Simulation summary

Task: estimate the harmonic transition-state theory on RPBE//rev-vdW-DF2 result for the reaction MoO2Cl2* → MoO2Cl* + Cl* on Si-terminated tetragonal MoSi2(112) precovered with 8.1 Cl per nm² (1.24 nm² cell) (remark: the surface itself rearranges; the layer rearranges into a higher form than its reference, and a lower one may exist; it may split as it lands; the layer has a lower arrangement that the search missed; may include a further rebuilding of the surface; no saddle was found on the path; may be too fast, as any rise to the separated fragments isn't counted; the reactant is unbound in this method, so this means little).
Answer: log10(kf/s⁻¹) at 200 °C 7.8, log10(kf/s⁻¹) at 300 °C 8.9 and log10(kf/s⁻¹) at 400 °C 9.7

Q: What does LAK on r²SCAN geometries give for a Ga atom (bonded to 4 O at 1.81 to 1.87 Å) in low-density non-crystalline InGaZnO₄ (mass density 4.75 g/cm³) (undefected host, quenched structure no. 2) (remark: such values missed their lab check; a learned potential made the glass)?
A: The ⁷¹Ga quadrupole coupling C_Q (eQV_zz/h) is 15.4 MHz.

Task: estimate the PBEsol ΔSCF on r²SCAN+rVV10 geometries result for a surface Ru atom (bonded to O and 9 Ru, and to Cl of the adsorbate; 1.1 Å below the adsorbate-free surface's top heavy atom; one of 4 alike) beside reacted Si2Cl6 (split into Cl4Si2 (on O and Ru) and 2 × Cl (on Ru)) on O-precovered Ru(0001) (0.25 ML, hcp sites, 2×2) (adsorption density 0.99 nm⁻²) (remark: its lab check passed, but had no case like this; other products may be lower).
Answer: EB(Ru 3d5/2) (EF = 0, calibrated to one experimental line) 280.19 eV and Ru 3d5/2 binding energy shift relative to the substrate peak 0.20 eV

Q: What does r²SCAN (VASP) give for Sn on Ga's site at the coherent twin boundary on (111) in GaAs (space group F-43m) (a rotation twin, charge +1) (remark: not checked against measurements; uncertain by about 0.005 eV from the potential step across the fault)?
A: The dopant segregation energy at the site closest to the fault plane, taken from the side of the polar fault with the lower dopant energy, negative values meaning segregation is favored is -0.028 eV.

Q: What does rev-vdW-DF2 give for atomic S on the Si-terminated C54-TiSi2(111) surface (axes a < b < c, 1.5 S atoms/nm², most stable site) (remark: the clean surface is partly reconstructed)?
A: The maximum host-atom displacement is 0.48 Å and the strain energy in the host matrix is 0.36 eV.

Q: What does ωB97M-V//r²SCAN+rVV10 with a CCSD(T) cluster correction give for the reaction O-H* + (O)2BCl* → (O)3B* + HCl (later ligand exchange; following O-H* + BCl3 → O-BCl2* + HCl and then O-H* + O-BCl2* → (O)2BCl* + HCl; the grafted B is bonded to two O of the surface) on amorphous SiO₂ with 4.1 OH/nm² (periodic surface cell, 1.45 nm²) (remark: not checked against measurements; may be largely strain; one patch of a glass that a learned potential made)?
A: The ΔE_rxn (separated products) is 1.48 eV, the ΔE_rxn (adsorbed products, before desorption) is 1.24 eV and the product desorption energy is 0.24 eV.

Q: What does PBEsol on r²SCAN+rVV10 geometries give for a short-circuited Mo(110)/Hf₀.₅Zr₀.₅O₂(001)/Mo(110) capacitor with a polar Pca2_1 film (8 cation layers, chemically ordered alloy, body-centered cubic Mo strained into lattice match with the film, sharp-interface monodomain model, P relative to Fm-3m fluorite, top-interface N excess of 1/2 per terminating cation, polarized from bottom to top) (remark: not checked against measurements; includes any change in the interface's reconstruction)?
A: The ΔE vs. the stoichiometric interface (ref. N₂, 0 K, uncorrected) is -2.18 eV per N added.

Task: estimate the harmonic transition-state theory on rev-vdW-DF2 result for formation of cyclo[C(CH₂CH₃)CH₂CH₂CH₂CH₂]* and H* from cyclo[CH(CH₂CH₃)CH₂CH₂CH₂CH₂]* on the NiAl(110) facet with Al/Ni termination (remark: this method missed its lab check on barriers; the barrier may be too low, as DFT didn't follow the whole path).
Answer: log10(kf/s⁻¹) at 200 °C -1.5, log10(kf/s⁻¹) at 300 °C 0.9, log10(kf/s⁻¹) at 400 °C 2.6, log10 of the reverse reaction rate per site in s⁻¹ at unit coverages and 300 °C 8.3 and log10 of the reactive sticking coefficient at 300 °C -11.1

Q: What does r2SCAN give for wurtzite AlN containing 16.7 at.% lutetium relative to total cations ((0001) film, -1% biaxial strain, one Al₄₀Lu₈N₄₈ SQS, single-domain) (remark: not checked against measurements)?
A: The piezoelectric stress constant e33 is 1.55 C/m2, the piezoelectric stress constant e31 is -0.70 C/m2, the piezoelectric stress constant e15 is -0.38 C/m2 and the clamped-film piezoelectric coefficient e31,f is -1.31 C/m2.

Q: What does HSE06 give for a Si₂Ge-back-bonded Ge dangling bond near the interface of SiO₂ with strain-free Si₀.₂₅Ge₀.₇₅(001) (0.9 Å into the Si0.25Ge0.75 from interface 1, Fermi level at the VBM of Si0.25Ge0.75, against H2 molecules) (remark: one site in one model; not checked against measurements)?
A: The E_f from the H-passivated site, q = +1 is 1.42 eV, the E_f from the H-passivated site, q = 0 is 0.99 eV and the E_f from the H-passivated site, q = -1 is 1.20 eV.

Q: What does ωB97M-V//ωB97X-D3(BJ) give for the gas-phase dissociative ionization e⁻ + PCl2(OiPr) → PCl(OiPr) + Cl⁺ + 2 e⁻ (remark: not checked against measurements)?
A: The thermochemical reaction threshold ΔE(0 K) is 16.63 eV.

Task: estimate the transition-state theory on RPBE//r²SCAN+rVV10 result for the reaction H* + H* → H2(g) (recombinative desorption) at neighbouring atoms of two dimers in one row (Si-H and Si-H) on otherwise clean Si(001)-2×1, strained by −3.0% in its plane (2.22 nm² cell) (remark: r2SCAN+rVV10 missed its lab check on barriers; a state with two lone dangling bonds may have a lower, spin-polarized form).
Answer: log₁₀ of the first-order rate constant for barrier crossing at 400 °C, in s⁻¹ 1.5, log₁₀ of the first-order rate constant for barrier crossing at 600 °C, in s⁻¹ 4.2, log₁₀ of the first-order rate constant for barrier crossing at 800 °C, in s⁻¹ 6.0 and log₁₀ of the first-order rate constant for barrier crossing at 1000 °C, in s⁻¹ 7.1